Calculated properties

Compound; Symmetry; System; Method; Remark; Result
Si3N4; -; primary knock-on nitrogen atom, β-Si3N4 structure, off the threefold axes, bonded to 3 Si, 182-atom cell at 0 K, kicked along [-0.28 -0.4 0.68 1], 27° from pointing at a bonded neighbour, on a line that passes 0.5 Å from the N atom 2.8 Å ahead; r2SCAN molecular dynamics; not checked against measurements; "excess energy of the relaxed damaged cell over the undamaged cell following a recoil of 27.1 eV 10.11 eV; excess energy of the relaxed damaged cell over the undamaged cell following a recoil of 29.7 eV 10.12 eV"
hexagonal SiC; P6_3mc, no. 186; primary knock-on silicon atom, 4H polytype, on one of the polytype's inequivalent sites, bonded to 4 C, 192-atom cell at 0 K, kicked along [0.83 -1 0.17 -0.06], 51° from pointing at a bonded neighbour, on a line that passes 0.6 Å from the C atom 3.6 Å ahead, one trajectory after a recoil of 51.4 eV; PBEsol on r2SCAN geometries; not checked against measurements; stored energy E_stored of the displacement damage after structural relaxation 9.62 eV
cubic ordered Si0.5Ge0.5; F-43m, no. 216; primary knock-on silicon atom, bonded to 4 Ge, 144-atom cell at 0 K, kicked about 3° off [111], 3° from pointing at a bonded neighbour, on a line that passes 0.1 Å from the Ge atom 2.4 Å ahead; r2SCAN molecular dynamics; not checked against measurements; "excess energy of the relaxed damaged cell over the undamaged cell following a recoil of 15.7 eV 6.92 eV; excess energy of the relaxed damaged cell over the undamaged cell following a recoil of 17.2 eV 6.82 eV"